m-HfO2, W_Hf-O_i, charge 0, atom: Hf with 8 O at 2.05 to 2.34 Å, 2.2 Å from the defect by DFT (r2SCAN) -> Bader charge of Hf (ground state) 2.67 e, change in the Bader charge of Hf (from the perfect crystal) 0.02 e